## triclinic Ga2Rh3Mn4 (space group P-1), (010) surface plane
DFT-r2SCAN results
surface energy γ: 1.6 J/m^2

## cubic AuCu7 (space group Fm-3m), (100) surface plane
DFT-r2SCAN results
surface energy γ: 1.6 J/m^2

## tetragonal ZnSO4 (space group I-4), (301) surface plane
r²SCAN+rVV10 results
surface energy γ: 0.7 J/m^2

## orthorhombic WNbSi (space group Pnma), (210) surface plane
DFT-r2SCAN results
surface energy γ: 2.2 J/m^2